## Sc3PdGa5 in P-62m
DFT (LDA) results
average DOS within approximately ±0.4 eV of the Fermi level: 0.308 states/eV per atom

## GaIn7P4As4 in Pmm2, neutral P on the As site (next to 4 In), 32-atom cell
DFT (LDA) results
theoretical energy gap between occupied and unoccupied states: 0.023 eV

## Al5Ge in Cmmm, neutral B interstitial, 36-atom cell
OFR2 results
average DOS within approximately ±0.4 eV of the Fermi level: 0.385 states/eV per atom

## Pb7Se3Te4 in P1, neutral Te vacancy defect (site 1 of 4), 42-atom cell, from the pure elements
AM05 results
remark: doubtful: it includes the strain energy of another functional's geometry
energy of formation: 2.1 eV